DFT results

When La2Pd6Zn (space group P-3m1, no. 164) is calculated with DFT-PBEsol (remark: without LO-TO splitting), the highest Γ-point phonon frequency is 269 1/cm.
We ran DFT-r2SCAN on Al5As5InP (space group R3, no. 146) and found that its direction-averaged hole mass mh (harmonic mean) is 0.314 m_e and its alloy formation enthalpy from the R3 parent compounds In6PAs5 and Al6PAs5 is 6.048 meV atom⁻¹.